Ga2AlN2Sb (P3m1)
functional: MACE-MPA-0 (machine-learned potential)
remark: without LO-TO splitting
highest zone-center phonon frequency: 573 cm-1